Computed values

At the one-shot HSE06 on r2SCAN+rVV10 orbitals and geometries level, a free-standing (100) film of 4 cation layers cut from polar orthorhombic (Pca21) ZrO2 (polar axis c, with 2 × (O replaced by 2 F) on each face per 26 Å² cell) (remark: not checked against measurements; the bare film is only metastable) shows a formation energy of the F-substituted slab from the clean slab and HF with loss of H2O, per O replaced by 2 F (negative if favourable) of -2.292 eV and a ΔIP vs. bare film (bulk VBM reference, mean of both surfaces) of 1.50 eV.
According to HSE06 on r2SCAN+rVV10 geometries, an isolated slab with 8 metal-atom layers built from bulk ferroelectric Pca21 Hf0.5Zr0.5O2 in the (011) orientation (polar c axis, layer-by-layer Hf/Zr ordering, OH⁻ and H⁺ adsorbed on the positive and negative faces respectively, each at 2 per 37 Å²) (remark: not checked against measurements; includes the effect of the field from its faces' net charge; the bare film is only metastable; it may have no barrier to the lower form; only metastable) has an energy of reaction of the pristine film with H2O, per charge pair formed on its faces (negative if exothermic) of -1.334 eV.